DFT results

* free-standing (010) slab of antipolar orthorhombic (Pbca) ZrO2 with 6 cation layers, Miller indices referred to a 10.1 × 5.3 × 5.1 Å cell, NH substituted for O, 2 per 51 Å² surface cell on each side: r²SCAN+rVV10 (remark: not checked against measurements; sensitive to the arrangement of H; the k-mesh can miss a band edge) EA (bulk band edge, mean of both faces) 3.09 eV